Crystal & Space group & Functional & Calculated VBM–CBM gap [eV] \\
\hline
Sr2PtSn6 & P-3m1 & DFT-LDA & 0.00 \\
calcium magnesium sulfide (Ca$_{2}$MgS$_{3}$) & Immm, #71 & DFT (PBEsol) & 2.43 \\